Calculations on Co on C's site in 3C-SiC in F-43m (charge +1, Co relaxed off the site, like an interstitial beside a vacancy, no free-carrier scattering, 1e20 defects/cm³) with PBEsol (partly with r2SCAN force constants) + T-matrix and Boltzmann transport (remark: the same calculation in r2SCAN missed its lab check on dopants that give free carriers; may not be converged in the phonon mesh; from a small supercell, whose images affect the defect strongly; rough, as a distortion around the defect is nearly unstable) yield a lattice thermal conductivity at 300 K with defect scattering from the mass difference only of 249 W/(m K).